Relaxed structures from a DFT study of As on Se's site at the Se core of the 30° Shockley partial in ZnSe (F-43m)

They can include metastable forms and reference structures, such as a clean host or a free molecule. Learned potentials proposed many of the starting structures, and made any amorphous part.

The host after the guest has left (288 Se and 288 Zn atoms), relaxed in r2SCAN:
576
Lattice="21.4935 -19.6491 0.9503 20.2659 19.6491 -1.1305 0 0 16.0278" pbc="T T T"
Se 11.005 9.367 -0.543
Zn 27.238 10.261 -0.517
Se 27.237 12.686 -0.477
Se 15.681 6.099 -0.384
Zn 24.953 6.977 -0.41
Se 17.984 9.378 -0.378
Se 24.937 9.414 -0.426
Zn 13.328 10.171 -0.442
Zn 20.298 10.205 -0.374
Se 13.356 12.65 -0.436
Se 20.313 12.659 -0.352
Zn 15.686 13.455 -0.363
Zn 22.63 13.497 -0.381
Zn 22.719 3.687 -0.268
Se 22.662 6.132 -0.349
Zn 17.991 6.917 -0.348
Se 22.665 15.944 -0.312
Zn 18.076 16.754 -0.267
Se 25.249 -0.423 -0.067
Zn 20.609 0.406 -0.083
Zn 27.492 0.466 -0.091
Zn 13.641 0.339 0
Se 23.122 -3.682 0.097
Zn 18.45 -2.868 0.091
Zn 25.428 -2.881 0.123
Se 27.866 -6.947 0.248
Se 16.167 -3.696 0.158
Se 30.205 -3.629 0.233
Se 13.925 -6.98 0.342
Zn 30.188 -6.135 0.324
Zn 11.574 -2.861 0.363
Zn 9.292 -6.15 0.55
Se 9.284 -3.742 0.63
Zn 32.557 -2.919 0.575
Se 37.232 -3.727 0.662
Zn 4.724 -2.858 0.76
Se 39.688 -0.432 0.809
Se 4.794 -0.41 0.867
Se 32.769 -0.421 0.856
Zn 37.412 0.41 0.858
Zn 9.549 0.265 1.032
Zn 2.535 0.428 0.955
Se 37.58 2.858 1.06
Zn 5.117 3.675 1.189
Zn 33.082 3.795 1.205
Se 9.827 2.765 1.329
Se 33.066 6.208 1.275
Zn 30.743 0.669 1.405
Zn 7.519 6.889 1.382
Se 30.753 3.034 1.454
Se 12.166 6.046 1.526
Zn 28.41 7.033 1.462
Se 28.407 9.454 1.475
Zn 26.089 13.514 1.54
Zn 12.176 3.538 1.571
Se 26.13 6.161 1.59
Zn 14.48 6.879 1.607
Se 14.493 9.358 1.57
Se 21.465 9.394 1.627
Zn 16.812 10.178 1.622
Zn 23.772 10.231 1.584
Se 16.84 12.644 1.64
Se 23.776 12.672 1.612
Se 16.948 2.845 1.716
Se 23.898 2.859 1.745
Zn 19.242 3.665 1.742
Zn 26.158 3.727 1.663
Se 19.183 6.12 1.662
Zn 21.484 6.946 1.653
Zn 19.163 13.473 1.657
Se 19.212 15.93 1.728
Zn 21.541 16.775 1.705
Se 21.789 -0.419 1.937
Se 28.71 -0.409 1.938
Zn 17.149 0.395 1.921
Zn 24.065 0.416 1.918
Se 14.891 -0.436 1.988
Se 24.246 -16.767 2.104
Zn 19.639 -15.947 2.134
Se 19.634 -3.684 2.103
Se 26.641 -3.674 2.147
Zn 21.929 -2.87 2.087
Se 19.701 -13.496 2.209
Se 26.658 -13.505 2.217
Zn 22.025 -12.672 2.188
Se 22.042 -10.215 2.211
Zn 24.363 -9.407 2.224
Se 17.387 -6.951 2.236
Se 24.356 -6.943 2.191
Zn 19.69 -6.132 2.183
Zn 26.675 -6.15 2.235
Zn 14.982 -2.874 2.156
Zn 28.963 -2.897 2.192
Zn 15.124 -12.646 2.296
Se 29.019 -10.267 2.308
Se 15.107 -10.217 2.336
Zn 17.416 -9.391 2.253
Se 31.354 -6.96 2.346
Se 12.725 -3.748 2.333
Zn 31.338 -9.453 2.396
Zn 12.759 -6.159 2.353
Zn 10.46 -9.387 2.489
Se 10.447 -6.968 2.54
Zn 33.69 -6.189 2.512
Se 33.735 -3.705 2.58
Zn 8.146 -2.82 2.628
Se 5.836 -3.707 2.744
Zn 36.09 -2.909 2.669
Se 36.233 -0.441 2.848
Zn 40.859 0.415 2.822
Se 8.25 -0.455 2.908
Zn 6.038 0.371 2.854
Zn 33.992 0.459 2.882
Se 1.378 -0.415 2.952
Zn 36.476 3.712 3.076
Se 6.267 2.843 3.186
Se 34.15 2.885 3.186
Zn 8.672 3.498 3.35
Zn 31.91 7.028 3.297
Se 8.673 6.03 3.389
Zn 29.553 3.83 3.474
Se 29.59 6.236 3.452
Zn 10.988 6.87 3.508
Se 11.004 9.365 3.462
Zn 27.24 10.266 3.49
Se 27.24 12.692 3.53
Se 13.432 2.795 3.621
Se 15.687 6.102 3.621
Zn 24.955 6.979 3.598
Se 17.988 9.381 3.628
Se 24.939 9.417 3.581
Zn 13.328 10.171 3.564
Zn 20.301 10.208 3.632
Se 13.356 12.65 3.57
Zn 15.687 13.455 3.644
Zn 22.635 13.501 3.625
Se 27.334 2.891 3.672
Zn 15.724 3.633 3.695
Zn 22.72 3.688 3.74
Se 22.664 6.134 3.659
Zn 17.996 6.92 3.658
Se 20.317 12.662 3.656
Se 22.673 15.949 3.697
Zn 18.078 16.755 3.739
Se 20.437 2.855 3.76
Se 11.447 -0.518 3.857
Se 18.333 -0.419 3.943
Se 25.25 -0.422 3.94
Zn 20.61 0.407 3.926
Zn 27.492 0.467 3.916
Zn 13.655 0.319 3.983
Se 20.767 -16.78 4.128
Zn 23.103 -15.949 4.11
Se 23.123 -3.681 4.104
Zn 18.45 -2.866 4.099
Zn 25.429 -2.881 4.13
Se 23.171 -13.49 4.186
Zn 18.566 -12.666 4.221
Zn 25.505 -12.683 4.212
Se 18.569 -10.22 4.25
Se 25.528 -10.215 4.231
Zn 20.883 -9.4 4.215
Se 20.865 -6.948 4.189
Zn 16.217 -6.129 4.243
Zn 23.175 -6.14 4.187
Se 16.166 -3.691 4.167
Se 30.206 -3.629 4.239
Se 16.247 -13.497 4.287
Zn 27.86 -9.426 4.293
Se 27.865 -6.943 4.251
Zn 30.188 -6.134 4.329
Zn 11.572 -2.847 4.349
Zn 13.947 -9.398 4.35
Se 13.923 -6.973 4.352
Se 11.627 -10.2 4.476
Zn 9.29 -6.122 4.561
Se 9.272 -3.713 4.627
Zn 32.557 -2.919 4.581
Se 37.233 -3.726 4.668
Zn 4.733 -2.849 4.764
Se 39.69 -0.432 4.815
Se 4.825 -0.399 4.875
Se 32.768 -0.421 4.863
Zn 37.414 0.41 4.864
Zn 2.556 0.426 4.961
Se 37.581 2.858 5.067
Zn 5.112 3.684 5.17
Zn 33.082 3.795 5.211
Se 33.066 6.209 5.281
Zn 30.743 0.67 5.412
Se 9.897 2.766 5.414
Zn 7.512 6.911 5.354
Se 30.753 3.035 5.461
Se 12.184 6.086 5.534
Zn 28.412 7.037 5.469
Se 28.409 9.458 5.482
Zn 26.097 13.524 5.545
Zn 12.207 3.601 5.575
Se 26.132 6.163 5.597
Zn 14.5 6.899 5.612
Se 14.501 9.373 5.577
Se 21.47 9.399 5.634
Zn 16.82 10.186 5.628
Zn 23.776 10.238 5.591
Se 16.844 12.651 5.647
Se 23.783 12.681 5.62
Se 16.95 2.849 5.724
Zn 19.245 3.668 5.749
Zn 26.159 3.729 5.67
Se 19.185 6.123 5.67
Zn 21.487 6.95 5.66
Zn 19.167 13.477 5.664
Se 19.216 15.934 5.735
Zn 21.544 16.779 5.711
Zn 10.267 0.276 5.753
Se 23.899 2.86 5.752
Se 21.791 -0.418 5.944
Se 28.71 -0.408 5.945
Zn 17.151 0.4 5.93
Zn 24.066 0.417 5.925
Se 14.887 -0.43 5.999
Se 24.247 -16.766 6.108
Zn 19.64 -15.947 6.14
Se 19.636 -3.684 6.109
Zn 21.931 -2.87 6.094
Se 19.702 -13.497 6.216
Se 26.655 -13.497 6.215
Zn 22.026 -12.672 6.193
Se 22.043 -10.215 6.217
Zn 24.364 -9.407 6.229
Se 17.39 -6.951 6.242
Se 24.357 -6.943 6.198
Zn 19.693 -6.132 6.19
Zn 26.676 -6.149 6.241
Se 26.642 -3.673 6.154
Zn 14.988 -2.869 6.169
Zn 28.963 -2.896 6.199
Zn 15.125 -12.646 6.302
Se 29.017 -10.252 6.305
Se 15.108 -10.218 6.341
Zn 17.418 -9.391 6.259
Se 12.72 -3.73 6.33
Zn 31.341 -9.45 6.4
Se 31.355 -6.957 6.352
Zn 12.758 -6.148 6.362
Zn 10.461 -9.382 6.495
Se 10.447 -6.96 6.544
Zn 33.691 -6.187 6.519
Se 33.736 -3.704 6.587
Zn 36.091 -2.909 6.675
Zn 8.172 -2.846 6.663
Se 5.85 -3.69 6.753
Zn 40.861 0.416 6.826
Se 8.223 -0.425 6.935
Se 36.234 -0.44 6.854
Zn 5.99 0.452 6.874
Zn 33.992 0.46 6.888
Se 1.383 -0.412 6.954
Zn 36.477 3.712 7.082
Se 6.271 2.894 7.183
Se 34.15 2.885 7.193
Zn 8.668 3.63 7.334
Zn 31.911 7.029 7.303
Se 8.663 6.111 7.381
Zn 29.554 3.83 7.48
Se 29.59 6.237 7.459
Zn 11 6.887 7.52
Se 11.008 9.377 7.472
Zn 27.242 10.27 7.498
Se 27.243 12.698 7.538
Se 13.445 2.829 7.631
Se 15.691 6.112 7.632
Zn 24.956 6.982 7.605
Se 17.99 9.385 7.636
Se 24.941 9.42 7.588
Zn 13.332 10.177 7.573
Zn 20.304 10.211 7.64
Se 13.358 12.655 7.578
Zn 22.637 13.504 7.632
Se 27.335 2.892 7.679
Zn 15.747 3.648 7.711
Zn 22.721 3.69 7.747
Se 22.665 6.136 7.666
Zn 18.001 6.926 7.668
Se 20.32 12.665 7.663
Zn 15.689 13.458 7.651
Se 22.676 15.953 7.703
Zn 18.079 16.756 7.746
Se 20.438 2.856 7.768
Se 11.467 -0.465 7.917
Se 18.334 -0.419 7.949
Se 25.25 -0.422 7.947
Zn 20.611 0.408 7.933
Zn 27.492 0.467 7.923
Zn 13.709 0.39 7.995
Se 20.768 -16.779 8.135
Zn 23.103 -15.947 8.114
Se 23.124 -3.681 8.111
Zn 18.454 -2.866 8.105
Zn 25.429 -2.881 8.137
Se 23.172 -13.488 8.192
Zn 18.567 -12.666 8.227
Zn 25.506 -12.681 8.216
Se 25.529 -10.213 8.237
Zn 20.884 -9.4 8.222
Se 20.866 -6.948 8.196
Zn 16.22 -6.131 8.248
Zn 23.176 -6.14 8.194
Se 16.169 -3.693 8.172
Se 30.206 -3.627 8.246
Se 16.248 -13.497 8.293
Se 18.57 -10.22 8.257
Zn 27.859 -9.424 8.298
Se 27.865 -6.941 8.258
Zn 30.189 -6.133 8.336
Zn 11.562 -2.861 8.338
Zn 13.948 -9.399 8.354
Se 13.926 -6.973 8.352
Se 11.628 -10.199 8.48
Zn 9.297 -6.133 8.57
Zn 32.557 -2.918 8.588
Se 9.278 -3.713 8.653
Se 37.234 -3.724 8.675
Zn 4.735 -2.843 8.772
Se 39.691 -0.43 8.819
Se 4.821 -0.39 8.883
Se 32.769 -0.42 8.87
Zn 37.414 0.411 8.87
Zn 2.546 0.43 8.969
Zn 9.459 0.323 9.061
Se 37.581 2.858 9.074
Zn 5.104 3.692 9.184
Zn 33.082 3.795 9.218
Se 33.067 6.208 9.287
Zn 30.743 0.67 9.418
Se 9.81 2.795 9.359
Zn 7.504 6.927 9.376
Se 30.753 3.035 9.467
Se 12.165 6.05 9.542
Zn 28.412 7.036 9.476
Se 28.409 9.458 9.488
Zn 12.176 3.543 9.591
Se 26.132 6.163 9.604
Zn 14.481 6.882 9.622
Se 14.494 9.361 9.584
Se 21.469 9.399 9.642
Zn 16.814 10.18 9.636
Zn 23.776 10.237 9.598
Se 23.782 12.68 9.627
Zn 26.095 13.523 9.555
Se 16.953 2.847 9.736
Zn 26.159 3.729 9.677
Se 19.185 6.122 9.678
Zn 21.487 6.949 9.668
Se 16.841 12.646 9.654
Zn 19.165 13.474 9.671
Se 19.213 15.932 9.741
Zn 21.542 16.777 9.718
Se 23.899 2.86 9.759
Zn 19.247 3.668 9.759
Zn 17.145 0.395 9.935
Zn 24.066 0.416 9.933
Se 14.879 -0.426 10.007
Se 21.79 -0.419 9.951
Se 28.711 -0.408 9.952
Se 24.243 -16.763 10.114
Zn 19.64 -15.947 10.146
Se 19.635 -3.684 10.116
Zn 21.931 -2.87 10.101
Se 19.702 -13.496 10.222
Se 26.652 -13.491 10.225
Zn 22.027 -12.672 10.2
Se 22.044 -10.215 10.224
Zn 24.365 -9.407 10.237
Se 17.39 -6.951 10.249
Se 24.357 -6.943 10.205
Zn 19.693 -6.132 10.197
Zn 26.676 -6.149 10.249
Se 26.642 -3.674 10.161
Zn 14.979 -2.87 10.166
Zn 28.964 -2.896 10.206
Zn 15.126 -12.646 10.308
Se 15.109 -10.218 10.346
Se 29.015 -10.24 10.316
Zn 17.418 -9.391 10.266
Se 12.714 -3.726 10.328
Zn 31.341 -9.445 10.41
Se 31.355 -6.953 10.36
Zn 12.762 -6.14 10.358
Zn 10.462 -9.384 10.501
Zn 33.692 -6.185 10.527
Se 10.452 -6.963 10.552
Se 33.736 -3.702 10.594
Zn 36.09 -2.908 10.682
Zn 8.168 -2.845 10.693
Se 5.846 -3.691 10.761
Zn 40.857 0.417 10.833
Se 36.234 -0.439 10.86
Zn 5.969 0.422 10.911
Zn 33.992 0.46 10.895
Se 1.377 -0.412 10.96
Se 8.205 -0.428 10.972
Zn 36.477 3.713 11.09
Se 6.245 2.877 11.195
Se 34.15 2.886 11.2
Zn 8.631 3.607 11.342
Zn 31.911 7.026 11.309
Se 8.656 6.097 11.388
Zn 29.553 3.829 11.487
Se 29.59 6.235 11.465
Zn 10.993 6.878 11.525
Se 11.005 9.37 11.477
Zn 27.24 10.265 11.504
Se 27.239 12.692 11.544
Se 13.427 2.796 11.636
Se 15.682 6.1 11.637
Zn 24.954 6.979 11.612
Se 17.986 9.379 11.643
Se 24.939 9.417 11.595
Zn 13.329 10.173 11.579
Zn 20.299 10.207 11.647
Se 13.356 12.652 11.584
Zn 22.633 13.499 11.64
Se 27.334 2.891 11.686
Zn 15.724 3.634 11.715
Se 22.664 6.134 11.673
Zn 17.993 6.919 11.673
Se 20.315 12.661 11.669
Zn 15.687 13.456 11.658
Se 22.669 15.947 11.711
Se 11.472 -0.552 11.821
Se 20.438 2.854 11.776
Zn 22.721 3.688 11.754
Zn 18.076 16.755 11.752
Zn 20.606 0.406 11.939
Zn 27.492 0.466 11.93
Se 18.329 -0.42 11.955
Se 25.25 -0.424 11.954
Zn 13.65 0.338 12.028
Se 20.766 -16.779 12.142
Zn 23.101 -15.946 12.123
Se 23.123 -3.683 12.118
Zn 18.448 -2.867 12.11
Zn 25.429 -2.882 12.145
Se 23.17 -13.488 12.2
Zn 18.567 -12.666 12.234
Zn 25.504 -12.681 12.229
Se 25.528 -10.213 12.246
Zn 20.884 -9.401 12.229
Se 20.865 -6.948 12.203
Zn 23.176 -6.141 12.202
Se 16.162 -3.69 12.175
Se 16.248 -13.497 12.3
Se 18.57 -10.22 12.264
Zn 27.858 -9.42 12.311
Se 27.865 -6.938 12.267
Zn 16.217 -6.128 12.253
Zn 30.189 -6.132 12.345
Se 30.206 -3.627 12.254
Zn 13.947 -9.398 12.358
Se 13.923 -6.973 12.353
Zn 11.584 -2.854 12.395
Se 11.629 -10.203 12.486
Zn 9.293 -6.141 12.577
Zn 32.557 -2.918 12.596
Se 9.287 -3.728 12.661
Se 37.232 -3.726 12.682
Zn 4.727 -2.854 12.785
Se 39.688 -0.431 12.825
Se 4.795 -0.402 12.904
Se 32.769 -0.42 12.877
Zn 37.412 0.411 12.877
Zn 2.529 0.43 12.981
Zn 9.638 0.311 13.077
Se 37.58 2.859 13.081
Zn 5.098 3.687 13.202
Zn 33.082 3.795 13.225
Se 33.066 6.208 13.295
Zn 30.743 0.669 13.425
Se 9.821 2.798 13.354
Zn 7.504 6.919 13.386
Se 30.753 3.034 13.474
Se 12.166 6.054 13.547
Zn 28.41 7.032 13.482
Se 28.407 9.453 13.495
Zn 12.178 3.552 13.591
Se 26.131 6.16 13.611
Zn 14.482 6.881 13.628
Se 14.493 9.36 13.591
Se 21.466 9.396 13.648
Zn 16.812 10.178 13.643
Zn 23.773 10.234 13.605
Se 23.78 12.676 13.634
Zn 26.094 13.519 13.563
Se 16.946 2.844 13.739
Zn 26.159 3.727 13.684
Se 19.181 6.12 13.684
Zn 21.483 6.946 13.674
Se 16.839 12.644 13.661
Zn 19.162 13.472 13.678
Se 19.209 15.93 13.748
Zn 21.536 16.775 13.726
Se 23.898 2.858 13.766
Zn 19.24 3.665 13.764
Zn 17.14 0.392 13.944
Zn 24.065 0.415 13.939
Se 14.88 -0.434 14.023
Se 21.789 -0.42 13.956
Se 28.71 -0.409 13.96
Se 24.236 -16.765 14.125
Se 19.633 -3.684 14.122
Zn 21.929 -2.871 14.107
Zn 19.64 -15.947 14.155
Se 19.702 -13.496 14.23
Se 26.651 -13.495 14.234
Zn 22.027 -12.673 14.209
Se 22.043 -10.216 14.233
Zn 24.365 -9.409 14.247
Se 24.357 -6.944 14.214
Zn 19.69 -6.132 14.203
Se 26.642 -3.675 14.17
Zn 14.981 -2.873 14.178
Zn 28.963 -2.897 14.214
Zn 15.124 -12.645 14.315
Se 29.015 -10.246 14.324
Zn 17.416 -9.391 14.272
Se 17.387 -6.951 14.254
Zn 26.676 -6.151 14.26
Se 15.106 -10.217 14.353
Zn 31.341 -9.45 14.417
Se 31.355 -6.957 14.367
Zn 12.764 -6.162 14.37
Se 12.729 -3.754 14.356
Zn 10.461 -9.393 14.507
Zn 33.691 -6.188 14.534
Se 10.452 -6.975 14.556
Se 33.736 -3.704 14.601
Zn 8.173 -2.851 14.69
Zn 36.09 -2.909 14.689
Se 5.848 -3.697 14.768
Zn 40.849 0.417 14.842
Se 8.223 -0.429 14.904
Se 36.234 -0.44 14.868
Zn 5.984 0.414 14.91
Zn 33.992 0.46 14.903
Se 1.366 -0.415 14.971
Zn 36.476 3.713 15.097
Se 6.254 2.869 15.202
Se 34.15 2.885 15.207
Zn 31.91 7.025 15.317
Zn 8.645 3.594 15.352
Se 8.66 6.087 15.396
Zn 29.553 3.828 15.494
Se 29.589 6.234 15.473
Zn 10.994 6.873 15.534
Se 13.425 2.797 15.639
Se 27.334 2.89 15.693
Zn 15.722 3.631 15.719
Se 20.436 2.853 15.781
Se 11.461 -0.552 15.862
Se 18.333 -0.421 15.961
Zn 23.101 -15.947 16.136
Se 20.765 -16.779 16.151
Se 23.172 -13.489 16.209
Zn 18.565 -12.666 16.242
Zn 25.508 -12.686 16.241
Zn 20.882 -9.4 16.236
Se 20.863 -6.948 16.21
Zn 23.173 -6.14 16.208
Se 16.246 -13.496 16.307
Se 18.568 -10.219 16.271
Se 25.529 -10.217 16.255
Zn 27.861 -9.432 16.324
Zn 16.217 -6.132 16.262
Zn 13.947 -9.403 16.369
Se 11.627 -10.204 16.496
